First-principles data

[r2SCAN+rVV10] AuSr3 [Cmcm]: interlayer spacing in the crystal = 7.13 angstrom, shortest distance between atoms in adjacent layers = 4.36 angstrom
[r2SCAN+rVV10] Ta2CrTe6 [C2/m]: interlayer spacing in the crystal = 6.68 angstrom, shortest distance between atoms in adjacent layers = 3.78 angstrom
[r2SCAN+rVV10] RhCaBa2 [Immm]: interlayer spacing in the crystal = 6.51 angstrom, shortest distance between atoms in adjacent layers = 4.42 angstrom
[r2SCAN+rVV10] GeTaSe4 [C2/m]: interlayer spacing in the crystal = 6.03 angstrom, shortest distance between atoms in adjacent layers = 3.64 angstrom
[r2SCAN+rVV10] NdTe3 [Cmcm]: interlayer spacing in the crystal = 13.13 angstrom, shortest distance between atoms in adjacent layers = 4.33 angstrom
[r2SCAN+rVV10] C28H16Cu2FeN12 [P-1]: interlayer spacing in the crystal = 12.92 angstrom, shortest distance between atoms in adjacent layers = 2.39 angstrom
[r2SCAN+rVV10] YTe5 [Cmcm]: interlayer spacing in the crystal = 7.90 angstrom, shortest distance between atoms in adjacent layers = 4.26 angstrom
[r2SCAN+rVV10] C18H6Ag2N14 [P2_1/c]: interlayer spacing in the crystal = 5.45 angstrom, shortest distance between atoms in adjacent layers = 2.41 angstrom
[r2SCAN+rVV10] Si2Se [Cmcm]: interlayer spacing in the crystal = 9.72 angstrom, shortest distance between atoms in adjacent layers = 3.81 angstrom
[r2SCAN+rVV10] GeSe [Cmcm]: interlayer spacing in the crystal = 5.65 angstrom, shortest distance between atoms in adjacent layers = 3.74 angstrom
[r2SCAN+rVV10] HgSe [Pnma]: interlayer spacing in the crystal = 4.17 angstrom, shortest distance between atoms in adjacent layers = 3.27 angstrom
[r2SCAN+rVV10] Na2B2O4(OH)4·6H2O [P-1]: interlayer spacing in the crystal = 5.32 angstrom, shortest distance between atoms in adjacent layers = 1.73 angstrom
[r2SCAN+rVV10] RhTa2S6 [C2/m]: interlayer spacing in the crystal = 5.93 angstrom, shortest distance between atoms in adjacent layers = 3.38 angstrom
[r2SCAN+rVV10] TiTeS [R-3m]: interlayer spacing in the crystal = 6.39 angstrom, shortest distance between atoms in adjacent layers = 3.64 angstrom
[r2SCAN+rVV10] GaSF [P3m1]: interlayer spacing in the crystal = 5.00 angstrom, shortest distance between atoms in adjacent layers = 3.13 angstrom
[r2SCAN+rVV10] W6AgTe6 [C2/m]: interlayer spacing in the crystal = 7.89 angstrom, shortest distance between atoms in adjacent layers = 3.62 angstrom
[r2SCAN+rVV10] C3H5KN4O3S [P21/c]: interlayer spacing in the crystal = 9.59 angstrom, shortest distance between atoms in adjacent layers = 2.30 angstrom
[r2SCAN+rVV10] NbTa2Te6 [C2/m]: interlayer spacing in the crystal = 6.75 angstrom, shortest distance between atoms in adjacent layers = 3.62 angstrom
[r2SCAN+rVV10] Ba3CuAg [C2/m]: interlayer spacing in the crystal = 7.53 angstrom, shortest distance between atoms in adjacent layers = 4.17 angstrom
[r2SCAN+rVV10] AgNbO7Se2 [Cmcm]: interlayer spacing in the crystal = 5.35 angstrom, shortest distance between atoms in adjacent layers = 2.81 angstrom
[r2SCAN+rVV10] Sn2PuRbF8 [P2/m]: interlayer spacing in the crystal = 6.31 angstrom, shortest distance between atoms in adjacent layers = 2.55 angstrom
[r2SCAN+rVV10] Nb3SIBr6 [P3m1]: interlayer spacing in the crystal = 6.35 angstrom, shortest distance between atoms in adjacent layers = 3.60 angstrom
[r2SCAN+rVV10] TiPd2Te3 [P2_1/m]: interlayer spacing in the crystal = 6.67 angstrom, shortest distance between atoms in adjacent layers = 3.69 angstrom
[r2SCAN+rVV10] Sr6IrZn [C2/m]: interlayer spacing in the crystal = 6.47 angstrom, shortest distance between atoms in adjacent layers = 4.41 angstrom